Calculated properties

CsBaP [Pnma, No. 62] by r²SCAN+rVV10 → mass density 4.40 g/cm3, formation energy ΔE_cp relative to the most competing phases -58 meV atom⁻¹, E_coh 3.11 eV atom⁻¹
BeTi4O9 [C2/c, No. 15] by r2SCAN meta-GGA → mass density 4.04 g/cm3, formation energy ΔE_cp relative to the most competing phases 59 meV atom⁻¹, E_coh 6.64 eV atom⁻¹